Calculated properties

LDA on r2SCAN+rVV10 geometries run on free-standing ZrO2 slab (parent phase: polar orthorhombic Pca21, orientation: (001), cation layers: 6), c-axis polar slab, 1×2 periodicity, 2 × (OH⁻ on the positive, H⁺ on the negative face), 1 Nb_Zr and 1 N_O per 53 Å² cell, dopants in the top cation layer of the P+ surface (remark: the same calculation in r2SCAN+rVV10 missed its lab check; includes a lasting rearrangement of the host) finished: segregation energy from the film's middle (negative if favorable) = -1.095 eV per Nb